Experimentally, VO (NaCl structure, Fm-3m) has a density of 5.6 g/cm³ (about 15% Schottky vacancies, pyknometry). Calculations on vanadium oxide (VO) (C2/m, #12) with r2SCAN+U yield a density of 5.22 g/cm³, an energy above competing phases of 128 meV/atom and a states at Fermi level of 0.13 per eV per atom. Calculations on lutetium silver bromide (LuAg₃Br₆) (R-3m, #166) with r2SCAN+rVV10 yield a density of 5.00 g/cm³, an energy above competing phases of 129 meV/atom and a cohesive energy of 3.26 eV/atom. With r²SCAN, we obtain for zinc gallium oxide (Zn₂Ga₂O₅) (I4/mmm, #139) a density of 5.42 g/cm³, an energy above competing phases of 254 meV/atom and a cohesive energy of 4.21 eV/atom. With r²SCAN, we obtain for Mg7B (Cmcm) a density of 1.86 g/cm³, an energy above competing phases of 70 meV/atom, a cohesive energy of 2.23 eV/atom and a states at Fermi level of 0.37 per eV per atom. Calculations on CaCu5O6 (P42/mmc) with r2SCAN+U yield a density of 5.74 g/cm³ and an energy above competing phases of 30 meV/atom. Calculations on platinum gallium silicide (PtGaSi₂) (P-1, #2) with r²SCAN yield a density of 7.69 g/cm³, an energy above competing phases of 110 meV/atom, a cohesive energy of 4.78 eV/atom and a states at Fermi level of 0.25 per eV per atom. In experiments on VO2 (P21/c), the cohesive energy is 5.96 eV per atom (heats of formation). In experiments on VO2 (monoclinic, P21/c), the density is 4.65 g/cm³ (X-ray density). With r²SCAN, we obtain for VO2 (I-4m2) a density of 4.01 g/cm³, an energy above competing phases of 197 meV/atom, a cohesive energy of 5.89 eV/atom and a states at Fermi level of 0.39 per eV per atom. Calculations on barium titanium gallium nitride (BaTi₅GaN₂) (Cmcm, #63) with r²SCAN yield a density of 4.62 g/cm³, an energy above competing phases of 88 meV/atom, a cohesive energy of 5.26 eV/atom and a states at Fermi level of 0.61 per eV per atom. Calculations on V3PdAu2 (C2/m) with r²SCAN yield a density of 11.73 g/cm³, an energy above competing phases of 82 meV/atom, a cohesive energy of 4.27 eV/atom and a states at Fermi level of 0.86 per eV per atom. With r2SCAN+rVV10, we obtain for cesium lead vanadium selenide (CsPbVSe₄) (P2₁/c, #14) a density of 5.19 g/cm³, an energy above competing phases of 2 meV/atom and a cohesive energy of 3.73 eV/atom. With r²SCAN, we obtain for scandium gallium aluminum oxide (ScGaAl₂O₆) (Pna2₁, #33) a density of 4.28 g/cm³ and a cohesive energy of 6.17 eV/atom. With r²SCAN, we obtain for potassium chromium manganese hydride (KCr₃MnH₁₂) (P1, #1) a density of 2.42 g/cm³, an energy above competing phases of 26 meV/atom and a cohesive energy of 2.56 eV/atom. Calculations on BaMgVF6 (P21/c) with r2SCAN+U yield a density of 4.21 g/cm³ and an energy above competing phases of 22 meV/atom. Calculations on BaB3C2N (Pmma) with r²SCAN yield a density of 3.75 g/cm³, an energy above competing phases of 183 meV/atom, a cohesive energy of 6.27 eV/atom and a states at Fermi level of 0.06 per eV per atom. Calculations on Sc₂CuTe₂F₄ (P4mm, #99) with r2SCAN+rVV10 yield a density of 4.45 g/cm³, an energy above competing phases of 44 meV/atom, a cohesive energy of 5.12 eV/atom and a states at Fermi level of 0.15 per eV per atom. Calculations on BaCrHfO6 (P-1) with r²SCAN yield a density of 5.63 g/cm³, an energy above competing phases of 88 meV/atom and a cohesive energy of 6.12 eV/atom. With r2SCAN+U, we obtain for aluminum chromium oxide (Al₃CrO₆) (R3, #146) a density of 4.31 g/cm³ and an energy above competing phases of 16 meV/atom. With r²SCAN, we obtain for tantalum manganese silicide (TaMnSi₂) (Cmcm, #63) a density of 8.50 g/cm³, an energy above competing phases of 274 meV/atom, a cohesive energy of 5.33 eV/atom and a states at Fermi level of 0.40 per eV per atom. With r²SCAN, we obtain for SrMgFe₂ intermetallic (I4/mmm, #139) a density of 4.16 g/cm³, an energy above competing phases of 759 meV/atom, a cohesive energy of 2.49 eV/atom and a states at Fermi level of 0.39 per eV per atom. With r²SCAN, we obtain for Ba3Mn4Hg2As4 (P-3m1) a density of 6.22 g/cm³, an energy above competing phases of 109 meV/atom, a cohesive energy of 3.21 eV/atom and a states at Fermi level of 0.32 per eV per atom. With r²SCAN, we obtain for silver aluminum titanium oxide (AgAlTi₂O₆) (C2/m, #12) a density of 4.89 g/cm³, an energy above competing phases of 91 meV/atom and a cohesive energy of 6.06 eV/atom. Calculations on InC2 (P-3m1) with r2SCAN+rVV10 yield a density of 5.08 g/cm³, an energy above competing phases of 27 meV/atom, a cohesive energy of 5.99 eV/atom and a states at Fermi level of 0.18 per eV per atom. With r²SCAN, we obtain for praseodymium zinc manganese nitride (PrZn₃MnN₄) (I4/m, #87) a density of 6.69 g/cm³, an energy above competing phases of 50 meV/atom and a states at Fermi level of 0.19 per eV per atom. With r2SCAN+rVV10, we obtain for Fe₂SBr₂ (Cmc2₁, #36) a density of 4.83 g/cm³, an energy above competing phases of 22 meV/atom and a cohesive energy of 3.79 eV/atom. With r²SCAN, we obtain for AuAlWO6 (C2/m) a density of 7.52 g/cm³, an energy above competing phases of 11 meV/atom and a cohesive energy of 5.53 eV/atom. Calculations on rhodium fluoride (Rh₃F₄) (P-3, #147) with r²SCAN yield a density of 7.54 g/cm³, an energy above competing phases of 87 meV/atom, a cohesive energy of 4.13 eV/atom and a states at Fermi level of 0.38 per eV per atom. Calculations on iron cobalt nitride (Fe₃CoN) (P4/mmm, #123) with r²SCAN yield a density of 7.45 g/cm³, an energy above competing phases of 118 meV/atom, a cohesive energy of 4.74 eV/atom and a states at Fermi level of 0.66 per eV per atom. Calculations on lanthanum tungsten nitride (LaW₂N₃) (I-4m2, #119) with r²SCAN yield a density of 10.50 g/cm³, an energy above competing phases of 217 meV/atom, a cohesive energy of 6.51 eV/atom and a states at Fermi level of 0.23 per eV per atom. With r2SCAN+rVV10, we obtain for LiBaBi intermetallic (P6₃/mmc, #194) a density of 5.92 g/cm³ and a cohesive energy of 3.16 eV/atom. With r²SCAN, we obtain for Mo₄Nb₄Sr₃Na₂K₃O₂₄ (C2, #5) a density of 5.21 g/cm³, an energy above competing phases of 15 meV/atom, a cohesive energy of 5.82 eV/atom and a states at Fermi level of 0.17 per eV per atom. Calculations on barium manganese fluoride (Ba₂MnF₇) (C2/m, #12) with r2SCAN+U yield a density of 4.85 g/cm³ and an energy above competing phases of 13 meV/atom. Calculations on cobalt platinum silicide (CoPtSi) (Pnma, #62) with r²SCAN yield a density of 12.23 g/cm³, an energy above competing phases of 80 meV/atom, a cohesive energy of 5.49 eV/atom and a states at Fermi level of 0.22 per eV per atom.